When IrSi(010) surface [P21/c, No. 14] (11.4 Å film) is calculated with SevenNet-l3i5 (machine-learned potential), the specific surface energy is 1.34 J m⁻².